When orthorhombic GaAlN$_{2}$ (Pna2$_{1}$, orthorhombic) is calculated with r2SCAN+rVV10, the bulk elastic modulus is 207 GPa.
We ran r2SCAN+U on rhombohedral Ba$_{7}$Ca$_{2}$Mn$_{5}$O$_{20}$ (R-3m, rhombohedral) and found that its bulk elastic modulus is 95 GPa.
When tetragonal Mn$_{5}$Pd$_{15}$B (P4/mmm, tetragonal) is calculated with r²SCAN, the bulk elastic modulus is 159 GPa.
We ran r²SCAN on hexagonal Sr$_{3}$(BO$_{3}$)As (P6$_{3}$/mmc, hexagonal) and found that its bulk elastic modulus is 60 GPa.
When tetragonal MgPt$_{7}$Si$_{2}$ (I4/mmm, tetragonal) is calculated with r2SCAN+rVV10, the bulk elastic modulus is 223 GPa.
When monoclinic SbS (P2$_{1}$/c, monoclinic) is calculated with r2SCAN+rVV10, the bulk elastic modulus is 13 GPa.
When antiperovskite La$_{3}$InC is calculated with r2SCAN+rVV10, the bulk elastic modulus is 60 GPa.
We ran r²SCAN on orthorhombic Pt$_{2}$B (Pnnm, orthorhombic) and found that its bulk elastic modulus is 241 GPa.
When Cr2Co21B6 (Fm-3m) is calculated with r²SCAN, the bulk elastic modulus is 207 GPa.
When orthorhombic Er$_{2}$Ni$_{2}$Al (Immm, orthorhombic) is calculated with r²SCAN, the bulk elastic modulus is 102 GPa.
We ran r2SCAN+rVV10 on orthorhombic Pd$_{2}$Se (Pnma, orthorhombic) and found that its bulk elastic modulus is 124 GPa.
When rhombohedral MnSi$_{15}$N$_{32}$ (R-3, rhombohedral) is calculated with r²SCAN, the bulk elastic modulus is 346 GPa.